Computed values

formula & space group & method & calculated Eg^dir [eV] \\
\hline
marcasite FeS2 & Pnnm & HSEsol & 2.999 \\
orthorhombic BeGePAs & No. 24 & HSE06 & 1.787 \\